First-principles data

Cu2O [Pn-3m]; LDA+U; computed width of the largest electronic gap close to EF: 0.681 eV; computed energy gap between occupied and unoccupied states: 0.681 eV; vs measured: band gap = 2.17 eV (cubic, 298 K)
MoWSSe3 [P3m1], Br substituting for Se (site 3 of 3), 1 in 12; PBE+D3(BJ); computed width of the largest electronic gap close to EF: 0.510 eV; computed energy gap between occupied and unoccupied states: 0.000 eV